DFT results

Compound  Case  Theory  Remark  Slab LUMO energy vs. vacuum after reaction, with any gas-phase product removed [eV]
H-terminated Si(110) (one H per surface Si atom)  etch step (*Si)(*SiH)2Si• + SF6(g) → (*Si)(*SiH)2SiF + SF5(g) (the dangling bond taking F from SF6), 1.25 nm² cell  r2SCAN+rVV10  its k-points omit Γ, so the gap may be too wide  -3.37
α-cristobalite SiO2(101) with 4.9 NH2 per nm²  etch step (*O)SiF3 + HCl(g) → *OH + SiClF3(g) (HCl breaking the last Si-O back bond; once the site has reacted with 2 HF), 1.63 nm² cell  HSE06-D3(BJ)//r2SCAN+rVV10  the surface is metastable, as it has a lower form  -0.73